Simulation summary

crystal	space group	method	G [GPa]	modulus of elasticity in tension [GPa]	Poisson's ratio ν	mass per unit volume [g/cc]	bulk modulus (K) [GPa]	universal elastic anisotropy (AU)
EuMnOS	P63mc	r2SCAN	31.4	81.7	0.30	5.62	66.4	0.37